Simulation summary

Pt3Pd3Rh in #148 was studied in r2SCAN meta-GGA, where its formation energy per atom equals -0.01 eV/atom.